First-principles data

## zinc-blende InP (space group F-43m), O on P's site next to O on P's site, charge +1, spin 1/2, about Cs symmetry
DFT-HSE06 results
remark: this charge is never the stable one
sum of In atomic spin populations: 0.47 electrons
sum of O atomic spin populations: 0.14 electrons
sum of P atomic spin populations: 0.39 electrons